First-principles data

KAg2Sb [P2_1/m, no. 11] by PBEsol => net magnetic moment μ 0.00 Bohr magnetons per atom
γ-AlO(OH) [Cmc2_1, no. 36] by r2SCAN+rVV10 => net magnetic moment μ 0.00 Bohr magnetons per atom
HfCoSn [P-62m, no. 189] by r2SCAN => net magnetic moment μ 0.00 Bohr magnetons per atom
NaBaRhH6 [F-43m] by r2SCAN => net magnetic moment μ 0.00 Bohr magnetons per atom
LiNi2MnO4 [I4/mmm, no. 139] by r2SCAN+U => net magnetic moment μ 0.00 Bohr magnetons per atom
RaPbSn [P-3m1, no. 164] by r2SCAN+rVV10 => net magnetic moment μ 0.00 Bohr magnetons per atom
LuAgBi2 [P4/nmm, no. 129] by r2SCAN => net magnetic moment μ 0.00 Bohr magnetons per atom
Li2MgSi [R-3m] by r2SCAN => net magnetic moment μ 0.00 Bohr magnetons per atom
NaRaBaO [Cmm2, no. 35] by r2SCAN+rVV10 => net magnetic moment μ 0.00 Bohr magnetons per atom
W3Pt [P2_1/m, no. 11] by r2SCAN => net magnetic moment μ 0.00 Bohr magnetons per atom
Cs3Au3Se4 [C2/m, no. 12] by r2SCAN+rVV10 => net magnetic moment μ 0.00 Bohr magnetons per atom
HgInAlS4 [I-4, no. 82] by r2SCAN => net magnetic moment μ 0.00 Bohr magnetons per atom
SrSnSe2 [Pmn2_1, no. 31] by r2SCAN+rVV10 => net magnetic moment μ 0.00 Bohr magnetons per atom
Li3AuS2 [Ibam, no. 72] by r2SCAN+rVV10 => net magnetic moment μ 0.00 Bohr magnetons per atom
Na4BaTe2 [P2_1/m, no. 11] by r2SCAN+rVV10 => net magnetic moment μ 0.00 Bohr magnetons per atom
KNaPb2O3 [R32] by r2SCAN => net magnetic moment μ 0.00 Bohr magnetons per atom
La2Hg2Cd12Zn3 [R-3m, no. 166] by r2SCAN => net magnetic moment μ 0.00 Bohr magnetons per atom
Pb2BrF3 [C2/m, no. 12] by r2SCAN => net magnetic moment μ 0.00 Bohr magnetons per atom
Cs3AgO [P6_3/mmc, no. 194] by r2SCAN+rVV10 => net magnetic moment μ 0.00 Bohr magnetons per atom
K2NbVO6 [C2/m] by PBEsol => net magnetic moment μ 0.00 Bohr magnetons per atom
Zr3IrGa5 [P-62m, no. 189] by r2SCAN => net magnetic moment μ 0.00 Bohr magnetons per atom
SrMg2In2N4 [Cm] by r2SCAN => net magnetic moment μ 0.00 Bohr magnetons per atom
BaFeO2F [P4/mmm] by r2SCAN => net magnetic moment μ 0.00 Bohr magnetons per atom
YMgAl [P-62m, no. 189] by r2SCAN => net magnetic moment μ 0.00 Bohr magnetons per atom
Th2SiO6 [C2] by r2SCAN+rVV10 => net magnetic moment μ 0.00 Bohr magnetons per atom
Th3B2C3 [P2/m, no. 10] by PBEsol => net magnetic moment μ 0.00 Bohr magnetons per atom
YAuIn [P-62m, no. 189] by r2SCAN => net magnetic moment μ 0.00 Bohr magnetons per atom
PrAg2In [Fm-3m, no. 225] by r2SCAN (remark: 4f moments left out) => net magnetic moment μ 0.00 Bohr magnetons per atom
RbK(N3)2 [P4/nbm] by r2SCAN => net magnetic moment μ 0.00 Bohr magnetons per atom
LiAgTa2O6 [R3] by r2SCAN+rVV10 => net magnetic moment μ 0.00 Bohr magnetons per atom
NO3Cl [P2_1/m, no. 11] by vdW-DF3-opt2 => net magnetic moment μ 0.00 Bohr magnetons per atom
Mn2AuHg [Fm-3m, no. 225] by r2SCAN => net magnetic moment μ 0.00 Bohr magnetons per atom